{"compound": "pyrite-type PtP2", "space_group": "Pa-3, #205", "system": "-1.5% biaxial strain in the (001) plane", "method": "HSE06@PBE", "calculated smallest direct gap [eV]": 2.166}
{"compound": "thortveitite-type Cd2As2O7", "method": "r2SCAN", "calculated smallest direct gap [eV]": 2.883}
{"compound": "MoWCd2O8", "space_group": "P2, #3", "system": "+1.2% uniaxial strain along [001]", "method": "PBE", "calculated smallest direct gap [eV]": 2.503}
{"compound": "Ti2PbBaO6", "space_group": "Fm-3m, #225", "system": "at 16 GPa", "method": "PBEsol", "calculated smallest direct gap [eV]": 2.050}
{"compound": "Ti2La2O7", "space_group": "Cmc21, #36", "system": "+1% biaxial strain in the (001) plane", "observed": "unstrained Ti2La2O7 (P21): optical gap = 4.0 eV", "method": "r2SCAN", "calculated smallest direct gap [eV]": 3.261}
{"compound": "Sb4S3SeTe2", "system": "ultrathin sheet, -1.2% uniaxial strain in its plane, at right angles to a shortest lattice vector", "method": "HSE06@PBE", "calculated smallest direct gap [eV]": 1.349}
{"compound": "Ge5SiN8", "space_group": "Pm, #6", "method": "HSE06@PBE", "calculated smallest direct gap [eV]": 3.841}
{"compound": "NaCl-type CsI", "system": "+3% biaxial strain in the (001) plane, other dimensions held", "observed": "unstrained CsI (Pm-3m): band gap = 6.0 eV", "method": "r2SCAN", "calculated smallest direct gap [eV]": 4.314}
{"compound": "WSeTe", "space_group": "P-6m2", "method": "HSE06@PBE", "calculated smallest direct gap [eV]": 1.218}
{"compound": "ScGe2SbTe5", "space_group": "P3m1, #156", "system": "+1.5% biaxial strain in the (0001) plane", "method": "rev-vdW-DF2", "calculated smallest direct gap [eV]": 0.399}
{"compound": "Zn2Cd3MgS6", "space_group": "P3m1, #156", "system": "-0.75% uniaxial strain along [1-100]", "method": "HSE06@PBE", "calculated smallest direct gap [eV]": 2.251}
{"compound": "BiSbSeTe2", "space_group": "C2/m, #12", "system": "+1.6% biaxial strain in the (100) plane, other dimensions held", "method": "PBEsol+D3(BJ)", "remark": "doubtful: the gap is so narrow that the bands may be crossed or inverted", "calculated smallest direct gap [eV]": 0.047}
{"compound": "VTaO5", "space_group": "Pnma, #62", "system": "-3.6% biaxial strain in the (001) plane", "method": "r2SCAN", "calculated smallest direct gap [eV]": 2.506}
{"compound": "SiCO4", "space_group": "Cmmm, #65", "system": "at 3 GPa", "method": "optB88-vdW", "calculated smallest direct gap [eV]": 2.309}
{"compound": "SnGeSSe", "space_group": "P21/m, #11", "system": "-1.5% biaxial strain in the (001) plane", "method": "GW (G0W0@PBEsol)", "calculated smallest direct gap [eV]": 1.105}
{"compound": "InB2N3", "space_group": "Fmm2, #42", "system": "on the lattice of GaB2N3", "method": "r2SCAN+SOC", "calculated smallest direct gap [eV]": 3.805}